{"compound": "germanium monoselenide", "system": "2D form, +2% in-plane biaxial strain", "method": "DFT (PBEsol)", "calculated Eg [eV]": 1.0}
{"compound": "InBPAs", "space_group": "P-4m2", "method": "WC", "remark": "doubtful", "DOS near EF (about ±0.2 eV) [states/eV per atom]": 0.080}